First-principles data

rearranged form of fluorinated monoclinic ZrO2(-111), with F, after replacing 4.5 O per nm² by 2 F each, removal of one surface atom as ZrF4(g), 1.33 nm² cell
functional: rev-vdW-DF2//r²SCAN+rVV10
remark: not checked against measurements; a rebuilt layer, which a real surface needn't reach; an upper bound
energy required for removal at the least strongly held site found, any ligands being taken from the surface: 1.91 eV

a vacancy of S beside a vacancy of S across the layer in free-standing monolayer 1T-ZrS2
functional: r²SCAN+rVV10
remark: a shallow level, mostly set by the cell's size; depends on the cell's size; such values missed their lab check
trap level Et − Ev (2+/+): 1.01 eV
trap depth Ec − Et (2+/+): 0.53 eV
ε(+2/+1) − E_vac: -5.79 eV

interstitial N at the coincidence interface of Pnma NiSi(010) with two sheets of graphene, interfacial area of 1.13 nm² per solute, 4:21 surface-cell matching, rotated 12.6°, strains of 2.4% and 1% applied to the graphene
functional: r²SCAN+rVV10
remark: the same calculation in r2SCAN missed its lab check; an idealized interface, with no sites tried inside the graphene
segregation-induced change in the ideal work of separation per solute atom left on the graphene side (Rice-Wang, negative = embrittling): 5.45 eV
change in the work of separation per area (solute on the graphene fracture surface): 0.77 J/m²

ZrSiO₄ with an amorphous structure, reaction Zr-O + H2O → Zr-OH + H-O of one molecule with one Zr-O bond, site-averaged over 3 representative bonds
functional: rev-vdW-DF2 on r²SCAN+rVV10 geometries
remark: the same calculation in r2SCAN+rVV10 missed its lab check on reaction energies; a learned potential made the glass; the search is unsure in glasses with a metal; at some sites the attacked bond doesn't fully break; at some sites it includes a lasting rearrangement of the glass
product-state energy with the free molecule plus empty glass as the zero of energy (negative = more stable): 0.69 eV

CHC(O)NC/Ru(101̄5)
functional: RPBE//rev-vdW-DF2
remark: the same calculation in rev-vdW-DF2 missed its lab check
E_f (vs. CH₄(g), NH₃(g), H₂O(g), H₂(g)): 5.66 eV

amorphous indium gallium zinc oxide with an atomic ratio of In:Ga:Zn = 2:1:3, O atom (bonded to 2 In and 2 Zn; 2.85 Å from the defect) at interstitial H (charge +1; as a hydroxyl; nearest metals In at 2.3 Å, Zn at 2.5 Å, In at 2.6 Å, Zn at 3.0 Å and In at 3.1 Å)
functional: r2SCAN meta-GGA
remark: such values missed their lab check; a learned potential made the glass
oxygen-17 quadrupolar coupling C_Q: -2.39 MHz
ηQ: 0.48

zinc-blende GeSi (F4̄3m), Re replacing Ge, ordered cell, defect charge -1
functional: DFT (PBEsol)
on-site IFC of Re (isotropic): 22.2 eV/Å²

F on O's site in amorphous Ga2O3, at an O site originally bonded to Ga at 1.86 Å, Ga at 1.86 Å, Ga at 1.89 Å, Fermi level at the conduction band minimum, against ½F2 and ½O2
functional: HSE06 (relaxed in HSE06)
remark: a learned potential made the glass; not checked against measurements; one site in one model; may include the glass's own relaxation
E_form, charge state +1: 0.78 eV
E_form, charge state -1: 0.63 eV

CH₂CHC(ads) → CHCHC(ads) + H(ads) on Si-terminated Mo₃Si(110)
functional: r²SCAN+rVV10//rev-vdW-DF2
remark: not checked against measurements
energy of reaction with all species adsorbed separately: 0.10 eV

non-crystalline HfO₂ with 6.7 surface OH groups per square nanometer, reaction [C4H9O3P]H* + Hf(MeCp)2Me(OMe) → [C4H9O3P]Hf(MeCp)2(OMe)* + CH4 (Hf(MeCp)2Me(OMe) = methoxo(methyl)bis(methylcyclopentadienyl)hafnium) at a full inhibitor layer of butylphosphonic acid (bound by BuPO3H2 + OH* → PC4H10O3* + H2O; 3.3 per nm²), less one molecule per cell,, lateral cell area 1.19 nm², under 10 Pa of gas
functional: transition-state theory on optB88-vdW//r²SCAN+rVV10
remark: not checked against measurements; an unconfirmed saddle; one patch of a glass that a learned potential made; with estimated vibrations
log10(r_net / s⁻¹) per site at 150 °C, competing reactions neglected: 0.7
log10(r_net / s⁻¹) per site at 250 °C, competing reactions neglected: 1.8
log10(r_net / s⁻¹) per site at 350 °C, competing reactions neglected: 1.3

CHCO* → CH* + CO* on Ir(111)
functional: rev-vdW-DF2
remark: not checked against measurements
energy of reaction with all species adsorbed separately: -1.31 eV

low-density amorphous InGaZnO₄ (4.75 g/cm³), O atom (neighbours Ga at 1.80 Å (which has 4 O), Zn at 1.90 Å (4 O), Zn at 2.01 Å (4 O); 1.72 Å from the defect) at an O vacancy (charge +2; the missing O was bonded to 1 In, 1 Ga and 1 Zn; nearest metals Zn at 1.7 Å, In at 2.3 Å, Ga at 2.3 Å, Ga at 3.3 Å and Zn at 3.5 Å), 1 eV broadening applied, energy calibrant: measured ZnO peak
functional: r²SCAN with a full core hole
remark: such values missed their lab check; a learned potential made the glass
onset energy of the oxygen K-edge NEXAFS spectrum at the 0.25 Mb level: 531.87 eV
normalized first moment of the O K-edge XAS spectrum over 528–548 eV: 538.57 eV
O K-edge absorption peak energy (single peak): 534.8 eV

clean (100) surface of MgO following HBr adsorption to a coverage of 5.7 molecules/nm², removal of one surface atom as H2O(g), 1.41 nm² supercell
functional: r²SCAN+rVV10
remark: not checked against measurements; a rebuilt layer, which a real surface needn't reach; an upper bound
energy required for removal at the least strongly held site found, any ligands being taken from the surface: 2.07 eV

H-terminated Si(100)-(2×1), one H per dimer atom, etch step (*Si)2(*SiH)SiH + HCl(g) → (*Si)2SiHCl + *SiH2 (HCl breaking the Si-Si dimer bond), 1.18 nm² supercell
functional: r²SCAN+rVV10
ZPE correction to the activation energy from the adsorbed state: -0.04 eV
ZPVE correction to the saddle-point energy relative to isolated reactants: -0.02 eV
zero-point energy correction to the pre-reaction adsorption energy: 0.01 eV
zero-point correction to ΔEr, infinitely separated reactants to product: 0.07 eV

Pd2Si (P-62m), H trapped at a vacancy of Si, the lowest of the inequivalent Si sites, H next to 3 Pd
functional: r2SCAN meta-GGA
energy quantum of the softest of the three localised hydrogen vibrations with the host held fixed: 68 meV
H vibrational energy ħω (middle of three modes, frozen host lattice): 101 meV
energy of the highest of the three local vibrational modes of H in a frozen host lattice: 137 meV

gas-phase dissociative electron attachment e⁻ + IrCp(NMe3) → Ir(NMe3)⁻ (as loosely held pieces) + Cp
functional: ωB97M-V//ωB97X-D3(BJ)
remark: not checked against measurements
Eth (thermochemical, 0 K): 3.02 eV

Sr(C5Me5)2 adsorbed on α-cristobalite SiO2(101) with 4.9 single silanols per nm², coverage 0.61 per nm², reacted: split into SrC10H15 (on O) and C10H16 (with H from the surface, unbound), 5 Sr-C bonds opened
functional: HSE06-D3//r²SCAN+rVV10
remark: the same calculation in r2SCAN+rVV10 missed its lab check; other products may be lower
energy of reactive adsorption from the gas phase, negative for exothermic adsorption: -2.45 eV

Cu/W(2 ML)/Mo(110) (single adatom, pseudomorphic film)
functional: transition-state theory on r²SCAN+rVV10
remark: not checked against measurements; the added element's arrangement is assumed
Γ_hop per path in the easiest direction at 25 °C: 3.3e+06 s⁻¹
Γ_hop per path in the easiest direction at 100 °C: 4.1e+07 s⁻¹
Γ_hop per path in the easiest direction at 250 °C: 7.2e+08 s⁻¹
Γ_hop per path in the easiest direction at 400 °C: 3.5e+09 s⁻¹

Se–Nb pair (neutral atoms, isolated), lowest state identified, atoms colliding head-on, vs. initial relative kinetic energy
functional: scalar-relativistic MP2
remark: not checked against measurements; less sure, as one determinant describes the pair poorly
apsis of the collision at 100 eV: 1.121 Å

GeSi₃ (P4̄m2), Na replacing Si, chemically ordered alloy, 2g lattice site, coordination shell of 2 Si and 2 Ge with mean radius 2.38 Å, chemical potential limit most favourable to the defect (Na: -0.42 eV, Si: 0 eV, pure elements taken as zero)
functional: r²SCAN with HSE06 band edges
remark: not converged with the cell's size; not checked against measurements
defect formation energy ΔHD,q (q = +1, EF = EV): 3.62 eV
defect formation energy ΔHD,q (q = 0, EF = EV): 3.90 eV
defect formation energy ΔHD,q (q = -1, EF = EV): 4.83 eV
defect formation energy ΔHD,q (q = -2, EF = EV): 5.75 eV
defect formation energy at mid-gap: 3.90 eV

Si₃Ge (P-4m2 phase) in which phosphorus substitutes for 2.08% of the germanium (2.5×10²⁰ P atoms per cubic centimeter), ordered alloy, periodically repeated neutral dopants, lattice constants fixed at the undoped r2SCAN values, no SOC
functional: r2SCAN meta-GGA
remark: not checked against measurements
computed forbidden energy gap of the dopant-free host: 0.553 eV

reaction Ir(acac)(CO)2* + H* → Ir(CO)2* + Hacac* on Si-terminated IrSi(011) (axes b < a < c), Hacac: acetylacetone (enol), acac: acetylacetonate
functional: harmonic transition-state theory on RPBE//rev-vdW-DF2
remark: only an estimate, as no saddle converged
log₁₀(k1/s⁻¹), forward step, per site with θ = 1 for each adsorbed reactant, T = 200 °C: 4.0
log₁₀(k1/s⁻¹), forward step, per site with θ = 1 for each adsorbed reactant, T = 300 °C: 5.7
log₁₀(k1/s⁻¹), forward step, per site with θ = 1 for each adsorbed reactant, T = 400 °C: 7.0
base-10 logarithm of the per-site reverse rate constant in s⁻¹ at 300 °C and unit coverages: -1.5

ZrO₂:Ca (Pca2₁, 3.12% cation-site substitution, 1.56% of O sites vacant for charge balance), stress-free, one Zr₃₁CaO₆₃ SQS, homogeneous ferroelectric reversal along the tetragonal-mediated path
functional: HSE06 on r²SCAN+rVV10 geometries
remark: not checked against measurements
energy barrier for polarization reversal: 30.3 meV per formula unit

perovskite SrHfO3, (111) film at +2% biaxial strain, space group P21/c, pseudocubic axes a ≤ b ≤ c
functional: r²SCAN+rVV10
remark: not checked against measurements
a: 4.108 Å
unit cell parameter b: 4.108 Å
c lattice parameter: 4.113 Å
V/f.u.: 69.36 Å^3
average M–X–M angle between connected octahedra: 158.3 degrees
maximum deviation of the cell angles from 90°: 1.4 degrees